hybrid DFT (HSE06) gives B₂NP (P6̄m2) a calculated band-gap energy of 0.00 eV.
DFT (LDA) predicts that SrPbSnTiO₆ (I4̄) (biaxial ε_∥ = -0.75%, (100) plane) has a calculated band-gap energy of 2.91 eV.